Computed values

Formula & Space group & System & Theory & Calculated lowest direct bandgap [eV] & experiment \\
\hline
alpha-gallium mononitride & - & - & B3LYP & 3.630 & band gap 3.42 eV (wurtzite, 300 K) \\
wurtzite ZnS & P63mc & - & mBJ & 3.877 & band gap 3.91 eV (2H, 2 K, gap at Gamma) \\
Ga2SeS & - & sheet & PBEsol & 2.377 & - \\
carborundum (SiC) & P3m1, no. 156 & - & HSEsol & 3.839 & SiC (3C, F-43m): smallest direct gap 6.0 eV (298 K) \\